With PBE, we obtain for Ti4CoSi (No. 124) a length of lattice vector a of 6.043 Å and a cell parameter along the c axis of 5.021 Å.

Calculations on GeBi2Te4 (No. 119) with MACE-MPA-0 (machine-learned potential) yield a lowest ω_opt(Γ) (< 0 if imaginary) of -89.49 cm-1.

With PBE+U, we obtain for BaLuV2O6 (No. 65) a formation energy of -3.00 eV atom⁻¹.

With PBE, we obtain for BaCeNCl3 (No. 46) (ε_biax = +1.2% in the (001) plane) a maximum first-shell bond length around nitrogen of 2.122 Å and a (001) out-of-plane strain of -0.878 %.